Compound, Symmetry, Case, Theory, Result
SrBiO3, P21/c, -, PBEsol, mean electron mass 0.38 m_e
InGaAl2N4, "Pm, No. 6", +1.5% uniaxial deformation along [100], PBEsol, volume 12 Å³/atom